Simulation summary

Q: What does MACE-MPA-0 (machine-learned potential) give for TiNbN2 (space group Imma)?
A: The lowest zone-centre optic mode frequency (negative when imaginary) is -56.52 cm-1.

Q: What does vdW-DF-cx give for Zr2CN (space group P4/mmm) (+0.75% uniaxial strain along [100])?
A: The lowest zone-centre optic mode frequency (negative when imaginary) is 214.9 cm-1.

Task: estimate the MEAM (force field) result for orthorhombic PdNi7 (space group Pmmm).
Answer: lowest zone-centre optic mode frequency (negative when imaginary) 78.48 cm-1

Q: What does PET-OMAD-S+D3(BJ) (machine-learned potential) give for trigonal MgZn2S3 (space group P3m1) ((0001) plane strained biaxially by +1%)?
A: The lowest zone-centre optic mode frequency (negative when imaginary) is 57.55 cm-1.

Task: estimate the PBEsol result for cubic MgSc2S4 (space group Fd-3m).
Answer: lowest zone-centre optic mode frequency (negative when imaginary) 86.62 cm-1

Task: estimate the PBE result for wurtzite MgTe (space group P63mc) (at p = 1.5 GPa).
Answer: lowest zone-centre optic mode frequency (negative when imaginary) 36.00 cm-1 and mean electronic dielectric constant ε∞ 5.507

Q: What does rigid-ion Morse (force field) give for cubic Ba2ZrTiO6 (space group Fm-3m)?
A: The lowest zone-centre optic mode frequency (negative when imaginary) is 121.1 cm-1.

Q: What does PBEsol give for ZrS2 (space group Pca21) (+0.75% uniaxial strain along [100])?
A: The lowest zone-centre optic mode frequency (negative when imaginary) is 85.34 cm-1.

Q: What does PET-OMat-S (machine-learned potential) give for cubic Na2O (space group Pn-3m)?
A: The lowest zone-centre optic mode frequency (negative when imaginary) is -49.46 cm-1.

Q: What does PBEsol give for hexagonal YSeH (space group P-6m2)?
A: The lowest zone-centre optic mode frequency (negative when imaginary) is 192.0 cm-1.

Q: What does Stillinger-Weber (force field) give for trigonal Cd3S2Te (space group P3m1)?
A: The lowest zone-centre optic mode frequency (negative when imaginary) is 58.50 cm-1.

Q: What does PET-OMat-S (machine-learned potential) give for trigonal NbMo2 (space group P-3m1)?
A: The lowest zone-centre optic mode frequency (negative when imaginary) is 197.0 cm-1.

Q: What does PBE give for monoclinic Cd2ZnTe3 (space group Cm)?
A: The lowest zone-centre optic mode frequency (negative when imaginary) is 28.66 cm-1.

Task: estimate the PBEsol result for TiAl (space group P-6m2) (-0.8% biaxial strain in the (11-20) plane).
Answer: lowest zone-centre optic mode frequency (negative when imaginary) 175.0 cm-1

Task: estimate the PBE result for rhombohedral GaAl4PAs4 (space group R3m) ((0001) plane strained biaxially by +2%).
Answer: lowest zone-centre optic mode frequency (negative when imaginary) 50.15 cm-1

Q: What does PET-OMAD-S (machine-learned potential) give for YSc3Al3N7 (space group R3m)?
A: The lowest zone-centre optic mode frequency (negative when imaginary) is 88.15 cm-1.

Task: estimate the PBEsol result for rhombohedral InBNAs (space group R3m).
Answer: lowest zone-centre optic mode frequency (negative when imaginary) 103.9 cm-1

Q: What does vdW-DF give for 2H graphite (C) ((0001) plane strained biaxially by +3%) (remark: doubtful)?
A: The lowest zone-centre optic mode frequency (negative when imaginary) is 25.11 cm-1.

Task: estimate the vdW-DF-C09 result for wurtzite CdSe ((0001) plane strained biaxially by +1.5%).
Answer: lowest zone-centre optic mode frequency (negative when imaginary) 17.70 cm-1

Q: What does MACE-MPA-0 (machine-learned potential) give for tetragonal YIn2BN4 (space group I4/mmm)?
A: The lowest zone-centre optic mode frequency (negative when imaginary) is -379.8 cm-1.

Task: estimate the PET-OMat-S (machine-learned potential) result for cubic CdAl2S4 (space group Fd-3m) (in the ZnAl2S4 lattice).
Answer: lowest zone-centre optic mode frequency (negative when imaginary) 85.01 cm-1

Q: What does PBE give for monoclinic CuInW2O8 (space group P2)?
A: The lowest zone-centre optic mode frequency (negative when imaginary) is 75.07 cm-1.

Task: estimate the PET-OMAD-S (machine-learned potential) result for BAs (space group P63mc) (on the lattice of BP).
Answer: lowest zone-centre optic mode frequency (negative when imaginary) 93.54 cm-1

Task: estimate the revPBE result for HfSiO4 (space group Cmmm).
Answer: lowest zone-centre optic mode frequency (negative when imaginary) 141.3 cm-1